1. ZrN/ZnO/ZrN stack in short circuit ((0001)-oriented wurtzite film, Zr-terminated (111) electrodes), 8 cation planes thick, rock-salt ZrN strained to fit the film, single domain, planes counted from the interface that the polarization points away from: r²SCAN+rVV10 (remark: not checked against measurements; an interface reacted) out-of-plane polar offset Δz(cation–anion) at cation plane 7 0.73 Å, out-of-plane polar offset Δz(cation–anion) at cation plane 8 -2.01 Å
2. cubic SiC (3C, F-43m) with 3.12% of the carbon atoms replaced by selenium (1.5×10²¹ cm⁻³), periodic array of neutral dopants, at the undoped r2SCAN lattice, no spin-orbit coupling: LAK on r²SCAN geometries (remark: the same calculation in HSE06 missed its lab check) theoretical bandgap shift of the undoped host with the same number of added electrons and a uniform compensating background -0.103 eV, optical effective mass for the same electron doping modelled by a uniform neutralising background instead of dopants 0.414 m_0, bare plasma frequency ωp of the dopant-free host with equally many electrons in jellium 3.17 eV
3. a-Ga2O3, O atom (bonded to 2 Ga; 2.00 Å from the defect) at interstitial H (charge -1; as a hydroxyl; nearest metals Ga at 2.4 Å, Ga at 2.6 Å, Ga at 3.0 Å, Ga at 3.4 Å and Ga at 3.4 Å): HSE06 on r²SCAN geometries (remark: such values missed their lab check; a learned potential made the glass; metals trap two of the electrons; includes a lasting rearrangement of the glass) ¹⁷O QCC (C_Q) 4.99 MHz
4. bare (0001)-oriented slab of hexagonal La2O3, S atom (bonded to H and C, and to La of the surface) of intact adsorbed EtSH, coverage 0.83 per nm²: HSE06 ΔSCF on r²SCAN+rVV10 geometries (remark: its lab check passed, but had no case like this; at best metastable, as a reacted form is lower; a little less sure, as it converged slowly) S 2p3/2 binding energy (referenced to the vacuum level of the adsorbate-free surface, calibrated to one measured line) 168.59 eV
5. the reaction CH3CH2OH* → CH2CH2OH* + H* on Mo(110) precovered with 5.3 I per nm², 1.12 nm² cell: optB88-vdW//rev-vdW-DF2 (remark: the same calculation in rev-vdW-DF2 missed its lab check on clean surfaces' barriers; the barrier may be too high, as the path starts above the reactants' lowest state) reverse activation barrier from the separately adsorbed products 0.99 eV, transition-state level on the energy profile, with the gas-phase reactant as zero 0.39 eV, TS energy shift, covered minus clean surface, gas-referenced 0.64 eV
6. uncovered (111) face of copper, band of the symmetric Mo-Cl stretch of Cl bonded to Cu and Mo (one mode per cell) at the reacting site after the step MoO2Cl2 → MoOCl2* + O*, 0.9 nm² cell: r²SCAN+rVV10 (remark: such values missed their lab check in r2SCAN+rVV10; the product may have lower forms) vibrational frequency in the harmonic approximation 335 1/cm
7. W_Ga accompanied by added H near the interface of an a-SiO2 layer on a-InGaZnO4 (model #2), 1.8 Å into the amorphous InGaZnO4 from interface 1: HSE06 hybrid DFT (remark: one site in one model; the passivant doesn't stay bonded at the defect; this method missed its lab check) isotropic hyperfine coupling constant A_iso of the 183W nucleus with the most spin density, charge state +1 -89.0 MHz
8. ordered Hf0.5Zr0.5O2 [Pc], (H_i + Ti_Hf) complex, polar orthorhombic phase, Hf and Zr in alternate (001) planes, charge -3, spin 1, about C1 symmetry, nucleus: Zr with 7 O at 2.07 to 2.34 Å, 3.4 Å from the atom with the most spin: HSE06 hybrid DFT (remark: hardly checked against measurements for such a metal; the isotropic part is numerically unsure by about 3 MHz; the isotropic part lacks core polarization) ⁹¹Zr isotropic hyperfine coupling constant 1.02 MHz
9. clean Si0.5Ge0.5(100)-p(2×2) with buckled dimers, surface Si atom (bonded to H, 2 Si and Ge; 0.7 Å below the adsorbate-free surface's top heavy atom) beside intact adsorbed SiHMe3, coverage 0.82 per nm²: r²SCAN+rVV10 (remark: one random arrangement of the alloy) Si-H bond distance 1.69 Å, bond length d(Si-Si) 2.35 Å, Si-Ge bond distance 2.51 Å
10. short-circuited Ru(0001)/Pca2_1-ZrO2(111)/Ru(0001) heterostructure, 6 cation planes thick, hcp Ru strained to fit the film, abrupt single-domain model, polarization counted from cubic fluorite, with 1 O added for each outermost cation at its top interface, polarized toward the top interface: r²SCAN+rVV10 (remark: not checked against measurements) out-of-plane polarization ratio P_mid-film/P_bulk 118 %
11. suspended 12-cation-layer-thick TiO2 membrane cut parallel to the (110) plane of anatase (I41/amd), with 3 H2O taken up on each face per 25 Å² cell: r²SCAN+rVV10 (remark: not checked against measurements; some molecules are loosely bound and turn easily; sensitive to the arrangement of H) mean nearest-neighbor cation–anion distance in cation layer 1 from the face with higher E_vac 1.931 Å, mean nearest-neighbor cation–anion distance in cation layer 2 from the face with higher E_vac 1.949 Å, mean nearest-neighbor cation–anion distance in cation layer 3 from the face with higher E_vac 1.944 Å, mean nearest-neighbor cation–anion distance in cation layer 4 from the face with higher E_vac 1.945 Å, mean nearest-neighbor cation–anion distance in cation layer 5 from the face with higher E_vac 1.945 Å, mean nearest-neighbor cation–anion distance in cation layer 6 from the face with higher E_vac 1.945 Å
12. gaseous Nb(O)HEt2, name: diethylhydridooxoniobium: CCSD(T)//ωB97X-D3(BJ) (remark: not checked against measurements) ionisation energy (vertical) 8.88 eV, first adiabatic ionization energy (cation relaxes to a rearranged structure) 7.14 eV, electron affinity (adiabatic, anion rearranged) 0.73 eV, VDE of the rearranged anion 1.15 eV